wurtzite aluminium nitride, S-Li pair (S<sub>N</sub>–Li<sub>Al</sub>), charge +1, spin 1, about Cs symmetry, nucleus: Al with 4 N at 1.88 to 1.90 Å, 4.62 Å from the atom with the most spin, mean of 2 alike by DD-PBE0 on HSE06 geometries (remark: the isotropic part lacks core polarization) → ²⁷Al isotropic hyperfine coupling constant 1.46 MHz, b(²⁷Al) = (A<sub>∥</sub> − A<sub>iso</sub>)/2 0.48 MHz